Computed values

At the HSE06 hybrid DFT level, InB<sub>3</sub>N<sub>4</sub> (P-43m, no. 215) (external pressure of 3 GPa) shows a computed E<sub>g</sub>^dir of 4.658 eV.